formula, symmetry, functional, volume [Å³/atom]
ScRhZn, "Pnma, no. 62", r2SCAN, 16.6
BiInS2, P21/m, HSE06, 26.9
BiSc5Te4, Immm, r2SCAN, 25.8
La₂Al₃Si, "Pmm2, no. 25", r2SCAN, 24.4